Simulation summary

With HSE06 on r2SCAN geometries, we obtain for an O atom (bonded to 2 In and 1 Ga; 3.45 Å from the defect) at an O vacancy with one H 2.3 Å away (charge -1; as H on metal; the missing O was bonded to 1 In and 3 Ga; the metals nearest to the vacant site are Ga at 1.6 Å, Ga at 1.7 Å, Ga at 2.3 Å, In at 2.7 Å and Ga at 3.3 Å) in amorphous In-Ga oxide (In:Ga = 1:2) (remark: such values missed their lab check; a learned potential made the glass; metals trap two of the electrons, and in HSE06 such forms are almost never as stable as charge +1; the sign means little, as η is near 1) a quadrupole coupling C_Q of ¹⁷O of -4.37 MHz. With r2SCAN meta-GGA, we obtain for an O atom (bonded to 3 Ga; 2.65 Å from the defect) at an O vacancy holding one H (charge -1; as H on metal; the missing O was bonded to 3 Ga; nearest metals Ga at 2.0 Å, Ga at 2.0 Å, Ga at 2.6 Å, Ga at 2.7 Å and Ga at 3.0 Å) in a-Ga2O3 (remark: such values missed their lab check; a learned potential made the glass; metals trap two of the electrons) a quadrupole coupling C_Q of ¹⁷O of 4.50 MHz and a field-gradient asymmetry η of 0.50. With r2SCAN meta-GGA, we obtain for an O atom (bonded to 3 Ga; 3.60 Å from the defect) at interstitial H (charge +1; as a hydroxyl; nearest metals Ga at 2.4 Å, Zn at 2.5 Å, Zn at 2.5 Å, Ga at 2.6 Å and Ga at 2.8 Å) in amorphous Ga-Zn oxide (Ga:Zn = 5:1) (remark: such values missed their lab check; a learned potential made the glass) a quadrupole coupling C_Q of ¹⁷O of 5.15 MHz and a field-gradient asymmetry η of 0.63. With LAK on r2SCAN geometries, we obtain for an O atom (bonded to 2 In and 1 Ga; 2.95 Å from the defect) at an O vacancy (charge 0; the missing O was bonded to 2 In and 2 Ga; nearest metals In at 1.7 Å, Ga at 1.7 Å, In at 2.1 Å, Ga at 2.9 Å and Ga at 3.6 Å) in In-Ga-O in the amorphous phase (In:Ga at. ratio 2:1) (remark: such values missed their lab check; a learned potential made the glass; includes a lasting rearrangement of the glass) a quadrupole coupling C_Q of ¹⁷O of 4.76 MHz. With r2SCAN meta-GGA, we obtain for an O atom (bonded to 1 In and 2 Ga; 3.34 Å from the defect) at interstitial H (charge -1; as H on metal; nearest metals Ga at 1.5 Å, Ga at 2.6 Å, Ga at 2.6 Å, In at 2.9 Å and Zn at 3.2 Å) in non-crystalline In–Ga–Zn oxide with [In]:[Ga]:[Zn] = 1:4:1 (remark: such values missed their lab check; a learned potential made the glass; usually not the lowest form at this charge; includes a lasting rearrangement of the glass) a quadrupole coupling C_Q of ¹⁷O of 3.49 MHz and a field-gradient asymmetry η of 0.58. With LAK on r2SCAN geometries, we obtain for an O atom (bonded to 4 Zn; 3.38 Å from the defect) at an O vacancy (charge 0; the missing O was bonded to 1 Ga and 3 Zn; nearest metals Zn at 1.4 Å, Zn at 1.8 Å, Zn at 1.9 Å, Ga at 3.0 Å and Zn at 3.4 Å) in amorphous Ga-Zn oxide (Ga:Zn = 1:5) (remark: such values missed their lab check; a learned potential made the glass; includes a lasting rearrangement of the glass) a quadrupole coupling C_Q of ¹⁷O of -1.67 MHz. With r2SCAN meta-GGA, we obtain for an O atom (bonded to 2 In and 2 Zn at 1.98 to 2.37 Å) in In-Zn-O in the amorphous phase (In:Zn at. ratio 1:3) (pristine structure from quench run 6) (remark: such values missed their lab check; a learned potential made the glass) a quadrupole coupling C_Q of ¹⁷O of -2.42 MHz and a field-gradient asymmetry η of 0.04. With r2SCAN meta-GGA, we obtain for an O atom (bonded to 3 Ga at 1.85 to 2.03 Å) in amorphous In-Ga oxide (In:Ga = 1:5) (defect-free, quenched sample 3) (remark: such values missed their lab check; a learned potential made the glass) a quadrupole coupling C_Q of ¹⁷O of 5.09 MHz and a field-gradient asymmetry η of 0.88. Calculations on an O atom (bonded to 2 In and 1 Ga; 3.95 Å from the defect) at an O vacancy holding one H (charge -1; as H on metal; the missing O was bonded to 2 In and 2 Ga; nearest metals Ga at 1.9 Å, In at 2.1 Å, In at 2.2 Å, Ga at 2.3 Å and Ga at 3.6 Å) in In-Ga-O in the amorphous phase (In:Ga at. ratio 1:1) with LAK on r2SCAN geometries (remark: such values missed their lab check; a learned potential made the glass; metals trap two of the electrons, and in HSE06 such forms are almost never as stable as charge +1) yield a quadrupole coupling C_Q of ¹⁷O of 3.10 MHz. With LAK on r2SCAN geometries, we obtain for an O atom (bonded to 3 In and 1 Zn; 3.09 Å from the defect) at an O vacancy holding one H (charge +1; as H on metal; the missing O was bonded to 3 In and 1 Zn; nearest metals In at 2.1 Å, In at 2.2 Å, Zn at 2.6 Å, In at 2.7 Å and Zn at 2.9 Å) in non-crystalline In–Ga–Zn oxide with [In]:[Ga]:[Zn] = 3:1:1 (remark: such values missed their lab check; a learned potential made the glass) a quadrupole coupling C_Q of ¹⁷O of 1.44 MHz. With r2SCAN meta-GGA, we obtain for an O atom (bonded to 2 Ga and 1 Zn; 2.65 Å from the defect) at an O vacancy holding one H (charge -1; as H on metal; the missing O was bonded to 3 Ga; nearest metals Ga at 1.5 Å, Ga at 1.7 Å, Ga at 2.1 Å, Zn at 3.6 Å and Ga at 3.6 Å) in Ga-Zn-O in the amorphous phase (Ga:Zn at. ratio 2:1) (remark: such values missed their lab check; a learned potential made the glass; metals trap two of the electrons) a quadrupole coupling C_Q of ¹⁷O of 5.42 MHz and a field-gradient asymmetry η of 0.27. Calculations on an O atom (bonded to 2 Ga and 1 Zn; 2.82 Å from the defect) at interstitial H (charge -1; as H on metal; nearest metals Zn at 1.7 Å, Ga at 1.7 Å, Ga at 2.7 Å, Zn at 2.8 Å and Zn at 3.1 Å) in Ga-Zn-O in the amorphous phase (Ga:Zn at. ratio 1:2) with r2SCAN meta-GGA (remark: such values missed their lab check; a learned potential made the glass; usually not the lowest form at this charge) yield a quadrupole coupling C_Q of ¹⁷O of 3.19 MHz and a field-gradient asymmetry η of 0.35. Calculations on an O atom (bonded to 3 In and 1 Zn; 3.39 Å from the defect) at interstitial H (charge +1; as a hydroxyl; nearest metals In at 2.6 Å, In at 2.7 Å, In at 2.8 Å, In at 2.9 Å and Ga at 3.1 Å) in amorphous In-Ga-Zn oxide (In:Ga:Zn = 4:2:3) with r2SCAN meta-GGA (remark: such values missed their lab check; a learned potential made the glass) yield a quadrupole coupling C_Q of ¹⁷O of -2.45 MHz and a field-gradient asymmetry η of 0.71. Calculations on an O atom (bonded to 2 Ga and 2 Zn; to 2 Ga and 1 Zn without the defect; 3.79 Å from the defect) at an O vacancy (charge +2; the missing O was bonded to 2 Ga; nearest metals Ga at 1.6 Å, Ga at 2.7 Å, Zn at 2.8 Å, Ga at 3.1 Å and In at 3.5 Å) in non-crystalline In–Ga–Zn oxide with [In]:[Ga]:[Zn] = 1:3:2 with LAK on r2SCAN geometries (remark: such values missed their lab check; a learned potential made the glass; includes a lasting rearrangement of the glass) yield a quadrupole coupling C_Q of ¹⁷O of 1.32 MHz. With HSE06 on r2SCAN geometries, we obtain for an O atom (bonded to 3 Ga; 3.56 Å from the defect) at an O vacancy holding one H (charge -1; as H on metal; the missing O was bonded to 2 Ga and 1 Zn; nearest metals Zn at 1.7 Å, Ga at 1.7 Å, Ga at 2.1 Å, Zn at 3.4 Å and Ga at 3.5 Å) in amorphous Ga-Zn oxide (Ga:Zn = 1:1) (remark: such values missed their lab check; a learned potential made the glass; metals trap two of the electrons) a quadrupole coupling C_Q of ¹⁷O of 4.74 MHz. Calculations on an O atom (bonded to 3 In and 1 Zn; 3.88 Å from the defect) at an O vacancy holding one H (charge +1; as H on metal; the missing O was bonded to 2 In and 1 Ga; nearest metals Ga at 1.8 Å, In at 2.2 Å, In at 2.3 Å, In at 3.6 Å and Ga at 3.7 Å) in non-crystalline In–Ga–Zn oxide with [In]:[Ga]:[Zn] = 3:2:1 with r2SCAN meta-GGA (remark: such values missed their lab check; a learned potential made the glass) yield a quadrupole coupling C_Q of ¹⁷O of 3.73 MHz and a field-gradient asymmetry η of 0.22.